| compound | space group | system | functional | result |
|---|---|---|---|---|
| sodium tetrachlorogallate (NaGaCl$_{4}$) | P2$_{1}$2$_{1}$2$_{1}$, #19 | - | DFT (r2SCAN) | bulk modulus 11 GPa |
| LaMgGa3 | I-4m2 | no spin | r²SCAN+rVV10 | average volume per atom 20.9 Å3/atom |
| Y$_{5}$Li$_{3}$S$_{8}$ | R$\bar{3}$m, #166 | - | r²SCAN+rVV10 | elongation of the Wulff polyhedron 1; equilibrium morphology flatness 1.039; percentage area of the main crystallographic form in the equilibrium habit 96 %; average surface energy of the equilibrium crystal shape 0.73 J m-2; formation energy of a 5 nm nanoparticle -2.055 eV per atom; ECS sphericity 0.82 |
| ZnHg$_{2}$S$_{3}$ | Cmc2$_{1}$, #36 | (010)-oriented surface | DFT (r2SCAN) | surface energy per unit area 0.29 J m-2 |
| BiSb$_{2}$Te$_{4}$ | R$\bar{3}$m, #166 | - | r²SCAN+D4 | magnetic moment 0.00 μ_B/atom |
| AlZn$_{2}$V | P4/mmm, #123 | (111)-oriented surface | DFT (r2SCAN) | surface energy per unit area 1.50 J m-2 |
| CrSeCl | Pmmn, #59 | - | hybrid DFT (HSE06) | calculated minimum direct band gap 1.27 eV |
| chalcopyrite ZnGeSb$_{2}$ | - | - | r²SCAN+rVV10 | elongation of the Wulff polyhedron 1; equilibrium morphology flatness 1.029; percentage area of the main crystallographic form in the equilibrium habit 21 %; average surface energy of the equilibrium crystal shape 0.72 J m-2; formation energy of a 5 nm nanoparticle 0.127 eV per atom; ECS sphericity 0.98 |